Computed values

We ran r2SCAN+U on AgUF6 in P42/mcm and found that its computed least direct gap is 2.44 eV.
When lithium indium telluride in I-42d is calculated with HSE06+D3, the volume is 31 Å³ per atom.
We ran r²SCAN on perovskite LaTmO3 and found that its bulk modulus is 156 GPa.
When Ti2C in Fd-3m is calculated with r2SCAN+rVV10, the volume is 13 Å³ per atom.
When Be5Te3Se2 in C2 (temperature: 300, mass of: Se, mass: 127.6) is calculated with Boltzmann equation in r2SCAN+rVV10, with Se's mass set to 127.6, the share of the lattice thermal conductivity that is tunnelling between modes at 300 K by the Boltzmann equation in r2SCAN, with one element's mass changed is 0.47 %, the share of the heat-carrying phonons' scattering that is by four-phonon collisions at 300 K by the Boltzmann equation in r2SCAN, with one element's mass changed is 6.5 %, the free path beyond which half of the heat is carried at 300 K by the Boltzmann equation in r2SCAN, with one element's mass changed is 116.4 nm, the lattice thermal conductivity along a at 300 K by the Boltzmann equation in r2SCAN, with one element's mass changed is 54.49 W/(m K), the lattice thermal conductivity along b at 300 K by the Boltzmann equation in r2SCAN, with one element's mass changed is 53.86 W/(m K) and the lattice thermal conductivity along c at 300 K by the Boltzmann equation in r2SCAN, with one element's mass changed is 54.47 W/(m K).
We ran r²SCAN on InSbSe in Pm and found that its density is 4.99 g/cm³, its energy above competing phases is 8 meV/atom and its cohesive energy is 2.94 eV/atom.
When Cu3TaTe2Se2 in Cmm2 is calculated with derived from AMSET without the carriers' screening of phonons (r2SCAN's bands fitted to HSE06's, with spin-orbit coupling), and from the phonons' Boltzmann equation (r2SCAN+rVV10), the peak figure of merit with holes at 600 K for the lattice scaled from 300 K is 0.48.
We ran r2SCAN+rVV10 on Na4SnSe4 in P-421c (remark: without LO-TO splitting) and found that its top optical phonon is 245 cm⁻¹.